Simulation summary

[r2SCAN] layered hexagonal phase of Zn₀.₆₇Mg₀.₃₃O with a strontium cation fraction of 4.17%, constrained to stay flat, unstressed, disorder represented by a single Zn₃₀Mg₁₆Sr₂O₄₈ quasirandom cell (remark: not checked against measurements): lattice constant a = 3.476 Å, lattice constant c = 4.404 Å
[LDA] Mg/Ge co-doped zinc-blende AlN (16.7% Mg and 16.7% Ge, as fractions of cation sites), unstressed, disorder represented by a single Al₃₂Mg₈Ge₈N₄₈ quasirandom cell (remark: not checked against measurements): lattice constant a = 4.400 Å
[r²SCAN+rVV10] Ruddlesden-Popper form of Ba₄Zr₃O₁₀, (001) film strained biaxially by -2%, Cmce (formerly Cmca), ideal RP cell axes, a ≤ b (remark: not checked against measurements; the Ruddlesden-Popper cell can't hold tilts that may lower it): lattice constant a = 4.109 Å, lattice constant b = 4.109 Å, lattice constant c = 30.642 Å, volume per formula unit = 258.69 Å³, mean bond angle at the anions that join octahedra = 171.7 degrees
[LDA] vacancy-compensated Zn-doped Pca2₁ Hf₀.₅Zr₀.₅O₂, Zn on 3.12% of cation sites and vacancies on 1.56% of O sites, (111) film, equibiaxial strain +2%, one SQS realization, cell contents Zr₁₆Hf₁₅ZnO₆₃ (remark: not checked against measurements): lattice constant a = 5.238 Å, lattice constant b = 5.039 Å, lattice constant c = 5.053 Å
[PBEsol] rocksalt-structured GaN with 4.17% of its cation sites taken by Li and 8.33% by Si, unstressed, disorder represented by a single Ga₄₂Si₄Li₂N₄₈ quasirandom cell (remark: not checked against measurements): lattice constant a = 4.201 Å
[LDA] Zn/Hf co-doped zinc-blende Al₀.₇₅Sc₀.₂₅N (8.33% Zn and 8.33% Hf, as fractions of cation sites), unstressed, disorder represented by a single Al₂₈Sc₁₂Hf₄Zn₄N₄₈ quasirandom cell (remark: not checked against measurements): lattice constant a = 4.516 Å
[r²SCAN+rVV10] rutile-phase TiO₂ containing 2 Al in place of Ti and 1 vacant O site per 8 formula units, epitaxial (101) film at 50% of the coherent strain on SnO₂, lowest in energy of the configurations tested, P1, referred to ideal rutile axes (remark: not checked against measurements; the film keeps a shear from its dopants' order): lattice constant a = 4.618 Å, lattice constant b = 4.641 Å, lattice constant c = 2.937 Å
[PBEsol] layered hexagonal phase of GaN with an indium cation fraction of 16.7%, constrained to stay flat, wz (0001) in-plane lattice, ε∥ = +2%, 1 SQS, Ga₄₀In₈N₄₈ (remark: not checked against measurements): lattice constant a = 3.306 Å, lattice constant c = 4.974 Å
[r²SCAN+rVV10] wurtzite ZnO with Ce on 2.08% of the cation sites and compensating vacancies on 2.08% of the cation sites, stress-free, one quasi-random Zn46CeO48 cell (remark: not checked against measurements): lattice constant a = 3.219 Å, lattice constant c = 5.220 Å
[r2SCAN] Na/In co-substituted wurtzite ZnO with cation-site fractions of 25% Na and 25% In, unstressed, disorder represented by a single Zn₂₄Na₁₂In₁₂O₄₈ quasirandom cell (remark: not checked against measurements): lattice constant a = 3.440 Å, lattice constant c = 5.185 Å
[r2SCAN] polar orthorhombic (space group No. 29) HfO₂ with Sr on 3.12% of cation sites, compensating V_O on 1.56% and uncompensated V_O on 3.12% of O sites, unstressed, disorder represented by a single Hf₃₁SrO₆₁ quasirandom cell (remark: not checked against measurements): lattice constant a = 5.257 Å, lattice constant b = 5.030 Å, lattice constant c = 5.068 Å
[r²SCAN+rVV10] vacancy-compensated Ca-doped Pca2₁ Hf₀.₇₅Zr₀.₂₅O₂, Ca on 3.12% of cation sites and vacancies on 1.56% of O sites, unstressed, disorder represented by a single Hf₂₃Zr₈CaO₆₃ quasirandom cell (remark: not checked against measurements): lattice constant a = 5.244 Å, lattice constant b = 5.033 Å, lattice constant c = 5.073 Å